formula & symmetry & system & theory & remark & result \\
\hline
a-InGaO (In:Ga = 1:1) & - & In atom (neighbours O at 2.06, 2.07, 2.10, 2.10 and 2.42 Å; nearest metal Ga at 3.02 Å; 3.28 Å from the defect) at interstitial H (charge +1; as a hydroxyl; nearest metals In at 2.7 Å, In at 2.7 Å, In at 2.7 Å, Ga at 3.0 Å and In at 3.3 Å) & LAK ΔSCF on r2SCAN geometries & not checked against measurements; a learned potential made the glass; without the cell's charged background, about 0.2 eV higher per unit of positive charge & indium 3d core-level binding energy minus its mean value in the film without defects 0.23 eV \\
amorphous In-Ga oxide (In:Ga = 1:2) & - & In atom (neighbours O at 2.06, 2.06, 2.08 and 2.10 Å; nearest metal Ga at 3.09 Å; 3.54 Å from the defect) at an O vacancy (charge +2; the missing O was bonded to 4 In; nearest metals In at 2.0 Å, In at 2.2 Å, In at 2.5 Å, Ga at 3.2 Å and In at 3.5 Å) & r2SCAN ΔSCF & not checked against measurements; a learned potential made the glass; includes a lasting rearrangement of the glass; without the cell's charged background, about 0.2 eV higher per unit of positive charge & indium 3d core-level binding energy minus its mean value in the film without defects 0.49 eV \\
amorphous-phase InGaZnO$_{4}$ & - & In atom (neighbours O at 2.15, 2.16, 2.25, 2.34 and 2.42 Å; H at 1.79 Å; nearest metal Zn at 3.06 Å; 1.79 Å from the defect) at an O vacancy holding one H (charge -1; as H on metal; the missing O was bonded to 1 In, 1 Ga and 1 Zn; nearest metals In at 1.8 Å, Zn at 1.9 Å, Ga at 2.1 Å, In at 2.7 Å and In at 3.5 Å) & HSE06 ΔSCF on r2SCAN geometries & not checked against measurements; a learned potential made the glass; it may ionize in a larger cell; metals trap two of the electrons, and in HSE06 such forms are almost never as stable as charge +1; without the cell's charged background, about 0.2 eV higher per unit of positive charge & indium 3d core-level binding energy minus its mean value in the film without defects -0.32 eV \\
amorphous In-Ga-Zn oxide (In:Ga:Zn = 5:1:6) & - & In atom (neighbours O at 2.06, 2.10, 2.20 and 2.28 Å; H at 1.80 Å; nearest metal Zn at 2.97 Å; 1.8 Å from the defect) at an O vacancy holding one H (charge +1; as H on metal; the missing O was bonded to 2 In and 2 Zn; nearest metals Zn at 2.0 Å, In at 2.3 Å, Zn at 2.4 Å, In at 2.5 Å and Zn at 2.9 Å) & LAK ΔSCF on r2SCAN geometries & not checked against measurements; a learned potential made the glass; without the cell's charged background, about 0.2 eV higher per unit of positive charge & indium 3d core-level binding energy minus its mean value in the film without defects 0.10 eV \\
a-InZnO (In:Zn = 5:1) & - & In atom (neighbours O at 2.08, 2.13, 2.22 and 2.22 Å; H at 1.84 Å; nearest metal Zn at 2.97 Å; 1.84 Å from the defect) at an O vacancy holding one H (charge +1; as H on metal; the missing O was bonded to 4 In; nearest metals In at 2.0 Å, In at 2.2 Å, In at 2.8 Å, In at 3.0 Å and In at 3.6 Å) & LAK ΔSCF on r2SCAN geometries & not checked against measurements; a learned potential made the glass; without the cell's charged background, about 0.2 eV higher per unit of positive charge & indium 3d core-level binding energy minus its mean value in the film without defects 0.43 eV \\
zinc-blende indium phosphide & - & S at the P position, charge +1, atom: In with 3 P at 2.54 Å and 1 S at 2.65 Å, 2.6 Å from the defect & HSE06 ΔSCF on r2SCAN geometries & such values missed their lab check, which had only other elements; one k-point can split like atoms by about 0.3 eV & change in indium 3d binding energy from its perfect-crystal value 0.60 eV \\
a-InGaZnO (In:Ga:Zn = 2:1:3) & - & In atom (with a share of the trapped electrons; neighbours O at 2.09, 2.14, 2.26 and 2.62 Å; nearest metal Ga at 2.63 Å; 2.09 Å from the defect) at an O vacancy holding one H (charge -1; as H on metal; the missing O was bonded to 2 In, 1 Ga and 1 Zn; nearest metals In at 2.1 Å, Zn at 2.1 Å, Ga at 2.1 Å, In at 2.2 Å and Zn at 3.3 Å) & LAK ΔSCF on r2SCAN geometries & not checked against measurements; a learned potential made the glass; metals trap two of the electrons, and in HSE06 such forms are almost never as stable as charge +1; includes a lasting rearrangement of the glass; without the cell's charged background, about 0.2 eV higher per unit of positive charge & indium 3d core-level binding energy minus its mean value in the film without defects 0.08 eV \\
a-InGaZnO (In:Ga:Zn = 1:1:4) & - & In atom (with a share of the trapped electrons; neighbours O at 2.08, 2.12 and 2.15 Å; nearest metal In at 2.77 Å; 4.23 Å from the defect) at interstitial H (charge -1; as a hydroxyl; nearest metals Ga at 2.5 Å, Zn at 2.7 Å, In at 2.8 Å, Ga at 3.4 Å and Zn at 3.6 Å) & LAK ΔSCF on r2SCAN geometries & not checked against measurements; a learned potential made the glass; metals trap two of the electrons, and in HSE06 such forms are almost never as stable as charge +1; includes a lasting rearrangement of the glass; without the cell's charged background, about 0.2 eV higher per unit of positive charge & indium 3d core-level binding energy minus its mean value in the film without defects -0.51 eV \\
amorphous-phase In$_{2}$O$_{3}$ & - & random atom, pristine & HSE06 ΔSCF on r2SCAN geometries & not checked against measurements; a learned potential made the glass & mean In 3d core-level binding-energy shift over 8 sites (relative to the In mean in the defect-free film) -0.02 eV; E$_{b}$(In 3d, lowest of 8 sites) − E$_{b}$(In 3d, defect-free film mean) -0.30 eV; In 3d core-level binding energy shift relative to the In average in the defect-free film (maximum over 8 sites) 0.24 eV; 1σ spread of the In 3d core-level binding-energy shift over 8 sites 0.19 eV; mean O 1s core-level binding-energy shift over 32 sites (relative to the O mean in the defect-free film) 0.02 eV; E$_{b}$(O 1s, lowest of 32 sites) − E$_{b}$(O 1s, defect-free film mean) -0.55 eV \\
a-InGaZnO (In:Ga:Zn = 4:2:3) & - & In atom (neighbours O at 2.09, 2.19, 2.22 and 2.29 Å; H at 1.74 Å; nearest metal Zn at 2.92 Å; 1.74 Å from the defect) at interstitial H (charge -1; as H on metal; nearest metals In at 1.7 Å, In at 2.4 Å, In at 3.1 Å, Zn at 3.3 Å and Zn at 3.6 Å) & LAK ΔSCF on r2SCAN geometries & not checked against measurements; a learned potential made the glass; usually not the lowest form at this charge; without the cell's charged background, about 0.2 eV higher per unit of positive charge & indium 3d core-level binding energy minus its mean value in the film without defects -0.26 eV \\
a-InGaZnO (In:Ga:Zn = 3:2:1) & - & In atom (with a share of the trapped electrons; neighbours O at 2.13, 2.20, 2.22, 2.28 and 2.59 Å; nearest metal In at 2.87 Å; 2.07 Å from the defect) at an O vacancy (charge 0; the missing O was bonded to 2 In and 2 Ga; nearest metals In at 2.1 Å, In at 2.1 Å, Ga at 2.1 Å, Ga at 2.4 Å and In at 3.5 Å) & HSE06 ΔSCF on r2SCAN geometries & not checked against measurements; a learned potential made the glass & indium 3d core-level binding energy minus its mean value in the film without defects -0.58 eV \\
amorphous In-Zn oxide (In:Zn = 1:3) & - & In atom (with a share of the trapped electrons; neighbours O at 2.16, 2.20, 2.27, 2.36 and 2.44 Å; nearest metal Zn at 3.07 Å; 1.9 Å from the defect) at an O vacancy (charge 0; the missing O was bonded to 2 In and 1 Zn; nearest metals Zn at 1.6 Å, In at 1.9 Å, In at 2.3 Å, Zn at 2.7 Å and Zn at 3.1 Å) & LAK ΔSCF on r2SCAN geometries & not checked against measurements; a learned potential made the glass; it may ionize in a larger cell & indium 3d core-level binding energy minus its mean value in the film without defects -0.44 eV \\
Al2O3 on In-terminated InP(001) & - & In atom (bonded to 1 H at 1.74 Å, 1 O at 2.14 Å and 2 P at 2.56 to 2.63 Å; 0.5 Å into the InP from the interface) in a stack & HSE06 ΔSCF & atoms' shifts narrowly missed their lab check; one small model of the interface & In 3d core-level shift with respect to the mean binding energy in the InP interior -0.31 eV \\
a-InGaZnO (In:Ga:Zn = 4:1:1) & - & In atom (with a share of the trapped electrons; neighbours O at 2.15, 2.21, 2.24 and 2.35 Å; nearest metal Ga at 2.71 Å; 4.44 Å from the defect) at an O vacancy holding one H (charge -1; as H on metal; the missing O was bonded to 2 In and 2 Ga; nearest metals Ga at 1.8 Å, Ga at 2.2 Å, In at 2.3 Å, In at 2.3 Å and Ga at 3.4 Å) & HSE06 ΔSCF on r2SCAN geometries & not checked against measurements; a learned potential made the glass; the structure isn't a minimum in HSE06; it may ionize in a larger cell; metals trap two of the electrons, and in HSE06 such forms are almost never as stable as charge +1; without the cell's charged background, about 0.2 eV higher per unit of positive charge & indium 3d core-level binding energy minus its mean value in the film without defects -0.32 eV \\
amorphous In-Ga oxide (In:Ga = 2:1) & - & In atom (with a share of the trapped electrons; neighbours O at 2.09, 2.14, 2.17 and 2.37 Å; nearest metal Ga at 2.91 Å; 1.74 Å from the defect) at an O vacancy (charge 0; the missing O was bonded to 1 In and 2 Ga; nearest metals In at 1.7 Å, Ga at 1.8 Å, Ga at 2.5 Å, Ga at 3.3 Å and In at 3.4 Å) & LAK ΔSCF on r2SCAN geometries & not checked against measurements; a learned potential made the glass; includes a lasting rearrangement of the glass & indium 3d core-level binding energy minus its mean value in the film without defects -0.23 eV \\
a-InZnO (In:Zn = 1:5) & - & In atom (neighbours O at 2.09, 2.18, 2.20, 2.22, 2.24 and 2.25 Å; nearest metal Zn at 2.79 Å), defect-free quenched configuration #1 & HSE06 ΔSCF on r2SCAN geometries & not checked against measurements; a learned potential made the glass & indium 3d core-level binding energy minus its mean value in the film without defects -0.31 eV \\
a-InGaO (In:Ga = 1:5) & - & In atom (neighbours O at 2.08, 2.09, 2.13, 2.18 and 2.20 Å; nearest metal Ga at 2.88 Å; 2.38 Å from the defect) at an O vacancy (charge +2; the missing O was bonded to 1 In and 2 Ga; nearest metals Ga at 2.0 Å, In at 2.4 Å, Ga at 2.5 Å, Ga at 3.4 Å and Ga at 3.7 Å) & LAK ΔSCF on r2SCAN geometries & not checked against measurements; a learned potential made the glass; the structure isn't a minimum in HSE06; includes a lasting rearrangement of the glass; without the cell's charged background, about 0.2 eV higher per unit of positive charge & indium 3d core-level binding energy minus its mean value in the film without defects 0.62 eV \\
a-InGaZnO (In:Ga:Zn = 1:1:2) & - & metal with a share of the trapped electrons at interstitial H (charge -1; with two electrons trapped on metals) & HSE06 ΔSCF on r2SCAN geometries & not checked against measurements; a learned potential made the glass; without the cell's charged background, about 0.2 eV higher per unit of positive charge; some sites may ionize in a larger cell; some sites aren't minima in HSE06; most sites include a lasting rearrangement of the glass; most sites are probably less stable than at charge +1 & average In 3d chemical shift at 20 indium sites from the mean indium binding energy in the defect-free film -0.50 eV; lower end of the range of In 3d binding-energy shifts ΔE$_{b}$ at 20 In sites (zero at the In mean of the film without defects) -1.14 eV; In 3d chemical shift with respect to the average In 3d binding energy in the defect-free film, highest of 20 sites where that atom is indium 0.01 eV; In 3d BE shift vs. the defect-free film's In mean (average of the 8 sites with 3 O as bonded neighbors) -0.46 eV; In 3d BE shift vs. the defect-free film's In mean (average of the 9 sites with 4 O as bonded neighbors) -0.54 eV; In 3d BE shift vs. the defect-free film's In mean (average of the 3 sites with 5 O as bonded neighbors) -0.50 eV \\
a-InGaO (In:Ga = 3:1) & - & In atom (with a share of the trapped electrons; neighbours O at 2.12, 2.14, 2.16 and 2.27 Å; nearest metal In at 2.86 Å; 4.28 Å from the defect) at interstitial H (charge -1; as a hydroxyl; nearest metals Ga at 2.4 Å, Ga at 2.5 Å, In at 2.7 Å, Ga at 2.8 Å and In at 3.0 Å) & LAK ΔSCF on r2SCAN geometries & not checked against measurements; a learned potential made the glass; it may ionize in a larger cell; metals trap two of the electrons, and in HSE06 such forms are almost never as stable as charge +1; includes a lasting rearrangement of the glass; without the cell's charged background, about 0.2 eV higher per unit of positive charge & indium 3d core-level binding energy minus its mean value in the film without defects -0.22 eV \\
amorphous In-Zn oxide (In:Zn = 2:1) & - & In atom (with a share of the trapped electrons; neighbours O at 2.16, 2.17 and 2.20 Å; nearest metal In at 3.33 Å; 1.71 Å from the defect) at an O vacancy (charge 0; the missing O was bonded to 3 In; nearest metals In at 1.7 Å, In at 1.8 Å, In at 2.8 Å, In at 3.3 Å and In at 3.7 Å) & HSE06 ΔSCF on r2SCAN geometries & not checked against measurements; a learned potential made the glass & indium 3d core-level binding energy minus its mean value in the film without defects -0.24 eV \\
a-InGaZnO (In:Ga:Zn = 1:3:2) & - & In atom (with a share of the trapped electrons; neighbours O at 2.28, 2.31, 2.48 and 2.55 Å; nearest metal Zn at 3.18 Å; 3.47 Å from the defect) at interstitial H (charge -1; as a hydroxyl; nearest metals Zn at 2.2 Å, Ga at 2.5 Å, Ga at 2.7 Å, In at 2.8 Å and Ga at 3.0 Å) & HSE06 ΔSCF on r2SCAN geometries & not checked against measurements; a learned potential made the glass; it may ionize in a larger cell; metals trap two of the electrons, and in HSE06 such forms are almost never as stable as charge +1; includes a lasting rearrangement of the glass; without the cell's charged background, about 0.2 eV higher per unit of positive charge & indium 3d core-level binding energy minus its mean value in the film without defects -0.94 eV \\
a-InGaZnO (In:Ga:Zn = 2:1:1) & - & In atom (neighbours O at 2.08, 2.15, 2.21, 2.21, 2.23 and 2.37 Å; nearest metal In at 3.04 Å; 2.6 Å from the defect) at interstitial H (charge +1; as a hydroxyl; nearest metals Ga at 2.5 Å, In at 2.6 Å, In at 2.6 Å, Zn at 2.8 Å and In at 2.9 Å) & r2SCAN ΔSCF & not checked against measurements; a learned potential made the glass; without the cell's charged background, about 0.2 eV higher per unit of positive charge & indium 3d core-level binding energy minus its mean value in the film without defects -0.18 eV \\
amorphous In-Ga-Zn oxide (In:Ga:Zn = 3:1:2) & - & In atom (with a share of the trapped electrons; neighbours O at 2.06, 2.07, 2.17, 2.26 and 2.27 Å; nearest metal In at 3.02 Å; 4.7 Å from the defect) at an O vacancy holding one H (charge -1; as H on metal; the missing O was bonded to 2 In, 1 Ga and 1 Zn; nearest metals Zn at 1.9 Å, Ga at 2.0 Å, In at 2.1 Å, In at 2.4 Å and Ga at 3.4 Å) & r2SCAN ΔSCF & not checked against measurements; a learned potential made the glass; it may ionize in a larger cell; metals trap two of the electrons, and in HSE06 such forms are almost never as stable as charge +1; without the cell's charged background, about 0.2 eV higher per unit of positive charge & indium 3d core-level binding energy minus its mean value in the film without defects -0.28 eV \\
amorphous HfO2 on amorphous InGa3Zn2O8 & - & In atom (bonded to 5 O at 2.04 to 2.27 Å; 2.3 Å from the defect's centre; 3.4 Å into the amorphous InGa3Zn2O8 from the interface) at an O vacancy (charge +2; 4.1 Å into the amorphous InGa3Zn2O8 from the interface) in a stack & HSE06 ΔSCF & atoms' shifts narrowly missed their lab check; one small model of the interface; includes a wider rearrangement of the stack; atoms move off their sites & ΔBE(In 3d) vs. the interior mean of defect-free amorphous InGa$_{3}$Zn$_{2}$O$_{8}$ 0.97 eV \\
diamond cubic Si & Fd-3m & Ge on Si's site next to In on Si's site, charge -1, atom: In with 3 Si at 2.51 Å and 1 Ge at 2.55 Å, part of the defect & HSE06 ΔSCF on r2SCAN geometries & such values missed their lab check, which had only other elements; one k-point can split like atoms by about 0.3 eV & In 3d core-level binding energy shift relative to substitutional In on the Si site in charge state -1 0.02 eV \\
a-InGaZnO (In:Ga:Zn = 10:1:1) & - & In atom (neighbours O at 2.04, 2.13, 2.19 and 2.38 Å; H at 1.73 Å; nearest metal Zn at 3.15 Å; 1.73 Å from the defect) at interstitial H (charge -1; as H on metal; nearest metals In at 1.7 Å, In at 2.2 Å, Zn at 2.3 Å, Zn at 3.4 Å and In at 3.5 Å) & r2SCAN ΔSCF & not checked against measurements; a learned potential made the glass; usually not the lowest form at this charge; includes a lasting rearrangement of the glass; without the cell's charged background, about 0.2 eV higher per unit of positive charge & indium 3d core-level binding energy minus its mean value in the film without defects 0.20 eV \\
all-amorphous Al$_{2}$O$_{3}$-on-In$_{3}$GaZn$_{2}$O$_{8}$ stack & - & In atom (bonded to 4 O at 2.03 to 2.17 Å; 4.4 Å into the amorphous In3GaZn2O8 from the interface) in a stack & r2SCAN ΔSCF on HSE06 geometries & atoms' shifts narrowly missed their lab check; one small model of the interface & indium 3d binding energy minus its average over the interior of the amorphous In$_{3}$GaZn$_{2}$O$_{8}$ layer 0.59 eV \\
amorphous HfO2 on amorphous In2O3 & - & In atom (bonded to 4 O at 2.06 to 2.31 Å and 1 N at 2.13 Å; bonded to the added N; 2.4 Å into the amorphous In2O3 from the interface) at an O vacancy with added NH (charge +2; 1.3 Å into the amorphous In2O3 from the interface) in a stack & PBEsol ΔSCF on HSE06 geometries & atoms' shifts narrowly missed their lab check; one small model of the interface; includes a wider rearrangement of the stack & ΔBE(In 3d) vs. the interior mean of defect-free amorphous In$_{2}$O$_{3}$ 0.03 eV; In 3d core-level shift in the initial-state approximation, relative to the average for atoms inside the amorphous In$_{2}$O$_{3}$ in the absence of the defect 0.05 eV; In 3d final-state shift, referenced to the mean peak position in the interior of the pristine amorphous In$_{2}$O$_{3}$ -0.02 eV \\
amorphous In-Zn oxide (In:Zn = 1:1) & - & In atom (neighbours O at 2.15, 2.20, 2.21, 2.22, 2.36 and 2.39 Å; nearest metal In at 3.23 Å), defect-free, quenched sample 1 & HSE06 ΔSCF on r2SCAN geometries & not checked against measurements; a learned potential made the glass & indium 3d core-level binding energy minus its mean value in the film without defects 0.44 eV \\
a-InGaZnO (In:Ga:Zn = 2:2:1) & - & In atom (neighbours O at 2.11, 2.11, 2.13, 2.14, 2.33 and 2.45 Å; nearest metal Ga at 3.01 Å), defect-free quenched configuration #4 & HSE06 ΔSCF on r2SCAN geometries & not checked against measurements; a learned potential made the glass & indium 3d core-level binding energy minus its mean value in the film without defects 0.00 eV \\
a-InGaZnO (In:Ga:Zn = 2:1:2) & - & In atom (neighbours O at 2.10, 2.18, 2.26 and 2.28 Å; H at 1.73 Å; nearest metal Zn at 3.05 Å; 1.73 Å from the defect) at an O vacancy holding two H (charge 0; as two H on metals; the missing O was bonded to 1 In, 1 Ga and 2 Zn; nearest metals Zn at 2.0 Å, Zn at 2.0 Å, Ga at 2.5 Å, In at 2.8 Å and Zn at 3.1 Å) & LAK ΔSCF on r2SCAN geometries & not checked against measurements; a learned potential made the glass; includes a lasting rearrangement of the glass & indium 3d core-level binding energy minus its mean value in the film without defects -0.06 eV \\
a-InGaZnO (In:Ga:Zn = 3:1:1) & - & random atom, pristine & HSE06 ΔSCF on r2SCAN geometries & not checked against measurements; a learned potential made the glass & mean In 3d core-level binding-energy shift over 8 sites (relative to the In mean in the defect-free film) 0.00 eV; E$_{b}$(In 3d, lowest of 8 sites) − E$_{b}$(In 3d, defect-free film mean) -0.37 eV; In 3d core-level binding energy shift relative to the In average in the defect-free film (maximum over 8 sites) 0.46 eV; 1σ spread of the In 3d core-level binding-energy shift over 8 sites 0.30 eV; In 3d BE shift vs. the defect-free film's In mean (average of the 4 sites with 5 O as bonded neighbors) 0.16 eV; In 3d BE shift vs. the defect-free film's In mean (average of the 4 sites with 6 O as bonded neighbors) -0.15 eV \\